Simulation summary

r²SCAN+rVV10 predicts that a surface W atom (bonded to 10 W, and to 2 Si of the adsorbate; level with the adsorbate-free surface's top heavy atom) beside reacted Si2Cl6 (split into ClSi (on W), Cl2Si (on W) and 3 × Cl (on W)) on clean W(110) (coverage 0.88 per nm²) (remark: other products may be lower) has a d_min(W–W) of 2.69 Å, a largest bonded W–W distance of 3.24 Å, a shortest W–Si_ads bond distance of 2.43 Å and a longest W–Si bond length to the adsorbate of 2.44 Å.